| Formula | Space group | Case | Theory | Remark | Result |
|---|---|---|---|---|---|
| SrPbGe2O6 | P4/mmm | +2.25% uniaxial strain along [001] | SevenNet-0 (machine-learned potential) | - | energy difference ΔE with respect to the unstrained lattice 3.077 meV per atom; stress along the uniaxial loading direction (positive for tension) 3.683 GPa |
| GaAlAsSb | R3m | +2% uniaxial strain along [0001], other dimensions held | DFT (PBEsol) | - | energy difference ΔE with respect to the unstrained lattice 3.655 meV per atom; stress along the uniaxial loading direction (positive for tension) 2.329 GPa |
| PdNi7Si8 | Pm | +0.5% biaxial strain in the (010) plane | MACE-MPA-0 (machine-learned potential) | - | energy difference ΔE with respect to the unstrained lattice 0.251 meV per atom; mean biaxial stress (tension positive) 0.651 GPa |
| CdZnSi2O6 | R3 | +1% uniaxial strain along [1-100] | CHGNet 0.3.0 (machine-learned potential) | - | energy difference ΔE with respect to the unstrained lattice 0.755 meV per atom; stress along the uniaxial loading direction (positive for tension) 2.227 GPa |
| tungsten molybdenum sulfide WMoS4 | - | 2D sheet, +1.6% uniaxial strain along a shortest lattice vector | PET-OMat-S+D3(BJ) (machine-learned potential) | - | energy difference ΔE with respect to the unstrained lattice 2.788 meV per atom; in-plane uniaxial stress (+ tensile, − compressive) 1.891 N/m |
| In2Ga2SeTe3 | Fmm2 | -3% biaxial strain in the (100) plane | r2SCAN meta-GGA | - | energy difference ΔE with respect to the unstrained lattice 7.686 meV per atom; mean biaxial stress (tension positive) -1.431 GPa |
| Pd2Au3Ag intermetallic | C2/m | +1% biaxial strain in the (001) plane, other dimensions held | DFT (PBEsol) | doubtful: two programs disagree under PBEsol | energy difference ΔE with respect to the unstrained lattice 3.723 meV per atom |
| molybdenum phosphide MoP2 | C2/m | -1% uniaxial strain along [010] | MACE-MPA-0 (machine-learned potential) | - | energy difference ΔE with respect to the unstrained lattice 1.079 meV per atom; stress along the uniaxial loading direction (positive for tension) -2.318 GPa |
| Ti2S3O | Amm2 | +1.6% uniaxial strain along [010] | DFT-LDA | doubtful: it includes the strain energy of another functional's geometry | energy difference ΔE with respect to the unstrained lattice 5.446 meV per atom |
| δ-Pd2Al3 | P-3m1 | +1.5% biaxial strain in the (11-20) plane | DFT (PBEsol) | doubtful | energy difference ΔE with respect to the unstrained lattice 5.180 meV per atom |
| barium tin titanium oxide Ba3Sn2TiO9 | P4/mmm | -0.8% biaxial strain in the (100) plane | rigid-ion Morse (force field) | - | energy difference ΔE with respect to the unstrained lattice 1.534 meV per atom; mean biaxial stress (tension positive) -2.287 GPa |
| GeSi3 | P-4m2 | +1.5% biaxial strain in the (100) plane | r2SCAN meta-GGA | - | energy difference ΔE with respect to the unstrained lattice 5.997 meV per atom; mean biaxial stress (tension positive) 3.066 GPa |